Calculated properties

Formula	Space group	System	Method	Resistivity ρ at 300 K [μΩ cm]	observed
hexagonal AgZnSr	P6̄m2, #187	-	DFT (PBEsol)	14	-
Ti3VC2Si2	Pm	-	DFT (PBEsol)	29	-
hexagonal GaCuMg	P6̄2m, #189	-	DFT (PBEsol)	11	-
tetragonal Ag₂Y	I4/mmm, #139	-	DFT (PBEsol)	11	-
tetragonal CuPt₂Sc	I4/mmm, #139	-	r2SCAN meta-GGA	8	-
AgAl7	Cmmm	on the lattice of CuAl7	r2SCAN meta-GGA	5	-
tetragonal AlZr	P4/mmm, #123	-	DFT (PBEsol)	20	AlZr (Cmcm): resistivity 105 μΩ cm (293 K)
cubic Al₂CuIr	Fm3̄m, #225	-	DFT (PBEsol)	13	-
tetragonal CuIrW	P4/nmm, #129	-	DFT (PBEsol)	15	-
SrMgCu2Ga2	P-3m1	-	DFT (PBEsol)	13	-
tetragonal Al₅CoTi	P4/mmm, #123	-	r2SCAN meta-GGA	11	-
V3Rh	Pm-3n	-	r2SCAN meta-GGA	21	-
AlB2-type ZrB₂	P6/mmm, #191	shear strain of +1.5% between the [0001] and [11̄00] directions	DFT (PBEsol)	5	unstrained ZrB2 (hexagonal, P6/mmm): resistivity 9.2 μΩ cm
trigonal Ni₂TiLaGe₂	P3̄m1, #164	-	r2SCAN meta-GGA	47	-
HfMoB2	Amm2	on the lattice of TaMoB2	DFT (PBEsol)	12	-
AgCuAl6	Fm-3m	-	DFT (PBEsol)	7	-